Simulation summary

[r²SCAN with HSE06 band edges] cubic Zn4SeS3 (#215), Nb_Zn defect, an ordered alloy, in the growth that favours it most, with chemical potentials relative to the elements of -0.54 eV for Nb and -0.09 eV for Zn (remark: an unsure finite-size correction; not checked against measurements): formation energy E_f of the defect with charge +3 for a Fermi level at the top of the valence band = -0.72 eV
[LAK on r²SCAN geometries] anatase TiO2 (I41/amd) doped with Zr on 6.25% of the Ti sites (1.8×10²¹ cm⁻³), periodic array of neutral dopants, at the undoped r2SCAN lattice, no spin-orbit coupling (remark: not checked against measurements): calculated bandgap of the undoped material = 2.740 eV, calculated doped-supercell band gap (filled to empty bands, sampled k-points) = 2.772 eV
[HSE06 ΔSCF on r²SCAN geometries] amorphous In-Zn-O with In:Zn = 1:1, defect-free, quenched sample 6 (remark: such values missed their lab check; a learned potential made the glass): change in the site-averaged binding-energy spacing ΔE_B(O 1s − In 3d) on going from crystalline In2O3 to the sample = -0.09 eV, change in the site-averaged binding-energy spacing ΔE_B(O 1s − Zn 2p) on going from crystalline ZnO to the sample = -0.54 eV
[DFT (r2SCAN)] ZB gallium arsenide, Sn_Ga–Zn_Ga complex, charge 0, atom: Sn with 4 As at 2.58 to 2.61 Å, part of the defect: ground-state q_Bader(Sn) = 0.81 e
[hybrid DFT (HSE06)] an N vacancy near the interface of amorphous Al2O3 on amorphous Si3N4, 1.8 Å into the amorphous Si3N4 from interface 2, at a site bonded to 3 Si (remark: one site in one model; a metastable level; the glass itself may hold the carrier; this method missed its lab check; includes rebonding): energy of the vertical +2 → +1 charge transition level measured from the valence band edge of amorphous Si3N4 = 2.90 eV, reorganisation energy released in charge state +1 after vertical charge transition from +2 = 2.41 eV, ΔQ = (Σ m_i ΔR_i²)^½ between charge states +2 and +1 = 5.2 amu^½ Å
[DFT (r2SCAN)] amorphous In-Ga-O with In:Ga = 1:5, H on metal at an O vacancy holding two H (charge +2) (remark: such values missed their lab check, which had only other elements; a learned potential made the glass; some sites include a lasting rearrangement of the glass): unsigned quadrupolar coupling C_Q of the ²H nucleus, average of 9 sites = 0.068 MHz, magnitude of the ²H NQCC C_Q, lowest of 9 sites = 0.040 MHz, ²H nuclear quadrupole coupling constant C_Q (absolute value, maximum over 9 sites) = 0.082 MHz, variability (1 SD) in the magnitude of the ²H QCC (C_Q) across 9 sites = 0.013 MHz
[r²SCAN molecular dynamics] HfO2(-111) (monoclinic, fluorinated, 18.3 F/nm²), one impact of a neutral 25 eV Ar atom, incident at 55° from the normal, on a line that passes 1.85 Å from F 1.2 Å above the top and 0.91 Å from F 0.9 Å above the top, slab at 0 K, depths below the host's highest atom, negative above it (remark: the total energy wasn't well conserved; one trajectory, not a mean): ΔE_pot at 36.8 fs = 1.75 eV, ΔE_pot at 42.9 fs = 2.30 eV, ΔE_pot at 57.5 fs = 4.98 eV, ΔE_pot at 66.9 fs = 11.24 eV, ΔE_pot at 80.7 fs = 8.61 eV, ΔE_pot at 130.1 fs = 12.47 eV
[ωB97X-D3(BJ)] the product complex of the gas-phase ligand exchange Al(C2H5)2Cl + Zn(C2H5)2 → Al(C2H5)3 + Zn(C2H5)Cl, singlet: Al–Cl distance (bond broken in the reaction) = 2.26 angstrom, Al–Cl Mayer BO (bond cleaved in the reaction) = 0.69, Zn–C distance (bond broken in the reaction) = 2.14 angstrom, Zn–C Mayer BO (bond cleaved in the reaction) = 0.61, distance between the Al and C atoms that become bonded in the reaction = 2.14 angstrom, Al–C Mayer BO (bond made in the reaction) = 0.47
[LAK on r²SCAN geometries] amorphous Ga-Zn-O with Ga:Zn = 1:5, O atom (bonded to 4 Zn; 3.24 Å from the defect) at an O vacancy holding two H (charge 0; as two H on metals; the missing O was bonded to 4 Zn; nearest metals Zn at 2.0 Å, Zn at 2.1 Å, Zn at 2.4 Å, Zn at 2.8 Å and Zn at 2.9 Å) (remark: such values missed their lab check; a learned potential made the glass; includes a lasting rearrangement of the glass): ¹⁷O quadrupolar coupling constant C_Q = 2.69 MHz
[DFT (PBEsol)] Re_5/α-cristobalite SiO2(101) with 4.9 single Si–OH groups per nm², lowest form found, unreacted with the surface (remark: the same calculation in r2SCAN+rVV10 missed its lab check; may include a change of the surface itself; rests on an intact structure that is metastable against reacting with the surface): energy gain per atom on clustering of isolated adatoms (positive if clustering is favourable) = 4.33 eV, energy required to detach a single atom from the cluster onto the bare surface as an isolated adatom = 5.46 eV, energy per metal atom referenced to the bulk phase of the metal = 4.11 eV, average binding energy per atom of the supported cluster, free-atom reference (positive = bound) = 4.68 eV, fragmentation energy into adsorbed clusters of 3 and 2 atoms = 6.31 eV
[DD-RSH-CAM] orthorhombic Si2CN4 (silicon carbodiimide nitride) (#41), Ta_Si defect (remark: a charge may not be stable; a further charge may be stable; the carriers may be the host's own; this method missed its lab check): lowest thermodynamically stable charge state = -4 e
[HSE06 on r²SCAN geometries] amorphous oxide with a metal composition of In:Ga:Zn = 2:3:1, O atom (of a hydroxyl; neighbours Ga at 1.95 Å (which has 5 O), In at 2.18 Å (6 O), In at 2.51 Å (5 O); H at 0.982 Å; 0.98 Å from the defect) at interstitial H (charge -1; as a hydroxyl; nearest metals Ga at 2.5 Å, In at 2.6 Å, In at 2.7 Å, In at 3.0 Å and In at 3.2 Å) (remark: such values missed their lab check; a learned potential made the glass; it may ionize in a larger cell; metals trap two of the electrons, and in HSE06 such forms are almost never as stable as charge +1; the sign means little, as η is near 1): ¹⁷O quadrupolar coupling constant C_Q = 5.96 MHz, electric field gradient asymmetry parameter = 0.92
[HISS] beta-silicon nitride, Al_Si–H_i complex, net spin 0 μB at charge 0 and 1 μB at charge -1, in a metastable form at charge 0 (remark: a lower electronic state was found; one charge is never the lowest (negative U); from an extrapolated curve; such values missed their lab check): reorganization energy in charge state -1, from the optimized geometry of charge state 0 = 2.69 eV
[CCSD(T)//ωB97X-D3(BJ)] gas-phase dissociative ionization e⁻ + Htriaz → (CH3)2CHNN + NHiPr⁺ (rearranged) + 2 e⁻, parent molecule: 1,3-diisopropyltriazene: 0 K thermochemical threshold energy = 6.86 eV
[DFT (LDA)] Ca-Ti co-doped wurtzite Al0.67Sc0.33N with 8.33% Ca and 8.33% Ti on the cation sites, stress-free, one quasi-random Al24Sc16Ti4Ca4N48 cell, single domain (remark: the same calculation in r2SCAN+rVV10 missed its lab check; functionals disagree widely): effective d33,f of a film clamped by its substrate, along c = 38.94 pm/V
[r²SCAN ΔSCF on r²SCAN+rVV10 geometries] pristine tungsten (110) substrate, C atom (bonded to H, O and C, and to 2 W of the surface) of intact adsorbed benzaldehyde, coverage 0.88 per nm² (remark: not checked against measurements): core-level C 1s binding-energy shift (relative to C bonded to H, O and C in gaseous benzaldehyde, after adding the adsorbate-free surface's work function) = -2.28 eV, initial-state part of the C 1s shift (relative to C bonded to H, O and C in gaseous benzaldehyde, after adding the adsorbate-free surface's work function) = 1.11 eV, final-state (screening) part of the C 1s shift (relative to C bonded to H, O and C in gaseous benzaldehyde, after adding the adsorbate-free surface's work function) = -3.39 eV
[transition-state theory with Eckart tunneling on ωB97M-V//ωB97X-D3(BJ)] gas-phase oxygen transfer Ir(acac)(cod) + N2O → IrO(acac)(cod) + N2, acac: acetylacetonate, cod: 1,5-cyclooctadiene (remark: this method missed its lab check on rates; needs a change of spin, so may be far slower; strong spin-orbit coupling is left out; a far lower saddle may exist): log10 of the triplet-channel high-pressure limiting rate coefficient in cm³ molecule⁻¹ s⁻¹ at 100 °C = -34.1, log10 of the triplet-channel high-pressure limiting rate coefficient in cm³ molecule⁻¹ s⁻¹ at 200 °C = -29.6, log10 of the triplet-channel high-pressure limiting rate coefficient in cm³ molecule⁻¹ s⁻¹ at 300 °C = -26.7, log10 of the triplet-channel high-pressure limiting rate coefficient in cm³ molecule⁻¹ s⁻¹ at 400 °C = -24.6
[ωB97X-D3(BJ)] the reactant complex of the gas-phase ligand exchange MoO2Cl2 + Ga(CH3)3 → MoO2(CH3)Cl + Ga(CH3)2Cl, singlet: entropy change from the isolated reactants at 298 K and 1 bar = -158.2 J/(mol K), net Hirshfeld charge on the first reactant moiety = 0.14 e
[CCSD(T)//ωB97X-D3(BJ)] homogeneous gas-phase protolytic reaction between SiHCl3 and (CH3)3CNH2 producing SiHCl2NHC(CH3)3 and HCl (remark: the same calculation in ωB97M-V missed its lab check on activation energies): enthalpy barrier at 298 K with respect to the free reactants on the singlet potential energy surface = 32.8 kJ/mol
[hybrid DFT (HSE06)] w-aluminum nitride, Zn_Al–Zn_Al complex, charge -1, spin 1/2, about Cs symmetry, nucleus: Zn with 4 N at 1.97 to 2.10 Å, part of the defect, 2.1 Å from the atom with the most spin (remark: the isotropic part lacks core polarization): a_iso(⁶⁷Zn) = -39.1 MHz, ⁶⁷Zn anisotropic hyperfine constant b (A∥ = a + 2b) = 7.54 MHz
[rev-vdW-DF2] 4H-SiC(0001), with one OH on each top Si atom, ordered monolayer of the silanetriol C4H12O3Si (O-H* + R-Si(OH)3 → O-Si(OH)2R* + H2O, R = butyl), 3.49 molecules per nm², 2 per cell (remark: this kind of calculation missed its lab check; on the hexagonally stacked one of this polytype's two terraces; the silanes aren't cross-linked): monolayer thickness d between the uppermost atoms of the uncoated substrate and of the molecules, neglecting H = 6.3 angstrom
[harmonic transition-state theory on r²SCAN+rVV10//rev-vdW-DF2] reaction Ru(cymene)(tmm)* → Ru(cyclo[C(CH(CH3)2)CHCHC(CH2)CHCH])(tmm)* + H* on Ru(0001) precovered with 5.0 O per nm², 1.59 nm² cell, cymene: p-cymene, tmm: trimethylenemethane (remark: the same calculation in rev-vdW-DF2 missed its lab check on clean surfaces' barriers; may be too fast, as any rise to the separated fragments isn't counted): log10 of the forward rate coefficient in s⁻¹ at 200 °C = 9.8, log10 of the forward rate coefficient in s⁻¹ at 300 °C = 10.4, log10 of the forward rate coefficient in s⁻¹ at 400 °C = 10.9
[RPBE] fcc Ir Σ7(321)[-111] symmetric tilt GB with Ti solute, 1.21 solute atoms per nm² (remark: the same calculation in r2SCAN missed its lab check; the solute's site lies off the boundary plane): E_seg at the most stable site (reference: most stable site in bulk Ir, negative = bound) = -0.04 eV
[hybrid DFT (HSE06)] sinoite (disilicon dinitride oxide), F_O–O_N complex, charge +1, spin 1/2, about C1 symmetry, nucleus: O with 2 Si at 1.60 to 1.63 Å, 3.78 Å from the atom with the most spin (remark: this charge is never the stable one): isotropic ¹⁷O HFCC = -5.46 MHz, ¹⁷O dipolar hyperfine coupling T (A∥ = a_iso + 2T) = -0.51 MHz, ¹⁷O quadrupolar coupling constant C_Q = -5.19 MHz, asymmetry parameter η = 0.09, Voronoi atomic spin population ρ = 0.003 electrons, s-orbital spin population in the atom's PAW sphere = 0.001 electrons